{"formula": "Sc4Sb2N", "sg": "I4/mmm", "xc": "DFT-r2SCAN", "net magnetic moment [μB/atom]": 0.18}